First-principles data

Compound, System, Functional, Result
isolated neutral Si–Ru atom pair, "lowest-energy state found, μ > 0 for Ru(δ+) polarity", scalar-relativistic r2SCAN, dipole moment (0.5 Å apart) 0.31 D; dipole moment (0.6 Å apart) 2.88 D; dipole moment (0.7 Å apart) 2.81 D; dipole moment (0.8 Å apart) 2.96 D; dipole moment (0.9 Å apart) 1.95 D; dipole moment (1 Å apart) 2.85 D
isolated neutral Se–Cs atom pair, "lowest-energy state found, μ > 0 for Cs(δ+) polarity", scalar-relativistic r2SCAN, dipole moment (2.2 Å apart) 5.33 D; dipole moment (2.4 Å apart) 6.70 D; dipole moment (2.6 Å apart) 7.88 D
gaseous TiO, name: titanium monoxide, ωB97M-V without VV10//ωB97X-D3(BJ), dipole moment 3.54 D
gaseous chd, "chd: 1,3-cyclohexadiene", PBE0-D3(BJ), dipole moment 0.52 D; HOMO energy -6.15 eV; calculated HOMO-LUMO gap 5.41 eV; zero-point energy 322.1 kJ/mol; standard entropy at 298 K 302 J/(mol K)
isolated neutral Sc–Pt atom pair, "lowest-energy state found, μ > 0 for Pt(δ+) polarity", scalar-relativistic r2SCAN, dipole moment (1.3 Å apart) -4.91 D; dipole moment (1.4 Å apart) 0.01 D; dipole moment (1.5 Å apart) -0.31 D; dipole moment (1.6 Å apart) -0.57 D; dipole moment (1.8 Å apart) -1.08 D; dipole moment (2 Å apart) -1.75 D
gaseous CdBr, -, PBE0-D3(BJ), dipole moment 3.31 D; HOMO energy -6.40 eV; calculated HOMO-LUMO gap 2.63 eV; zero-point energy 1.3 kJ/mol; standard entropy at 298 K 265 J/(mol K); harmonic wavenumber of the strongest infrared band 219 cm-1
gaseous CH3N(CH3)CCH, -, PBE0-D3(BJ), dipole moment 1.74 D; HOMO energy -6.04 eV; calculated HOMO-LUMO gap 5.83 eV; zero-point energy 265.7 kJ/mol; standard entropy at 298 K 321 J/(mol K)
gaseous MoMe2, name: dimethylmolybdenum, ωB97M-V without VV10//ωB97X-D3(BJ), dipole moment 1.56 D